α-cristobalite SiO2(101) with 4.9 NH2 per nm², reaction N-H* + MgCp2 → N-Mg(C5H5)* + CpH (first ligand exchange), 1.63 nm² cell by HSE06-D3(BJ)//r2SCAN+rVV10 (remark: not checked against measurements; a ligand has slipped in that state; the surface is metastable, as it has a lower form) => ΔE_ads of the pre-reaction complex (negative when bound) -1.13 eV